Within r²SCAN+rVV10, FE Hf0.5Zr0.5O2(001) (Pca2_1) between Si-terminated CoSi2(001) plates with no voltage across them (8 cation planes thick, ordered alloy, fluorite-type CoSi2 strained to fit the film, abrupt single-domain model, polarization counted from cubic fluorite, with 1/2 O removed and 1/2 F added for each outermost cation at its top interface, polarized toward the top interface, at the interface that the polarization points toward) (remark: not checked against measurements; the electrode is strained by up to 5.1%) is found to have a largest outward offset of the film's O from its terminal cation layer of 0.60 Å.
Within r²SCAN+rVV10, a shorted FeCAP made of (111)-oriented Pca21 ZrO2 and Ru(0001) electrodes (6 cation planes thick, hcp Ru strained to fit the film, abrupt single-domain model, polarization counted from cubic fluorite, with 1/2 H added for each outermost cation at its top interface, polarized away from the top interface, at the interface that the polarization points away from) (remark: not checked against measurements) is found to have a largest outward offset of the film's O from its terminal cation layer of 1.08 Å.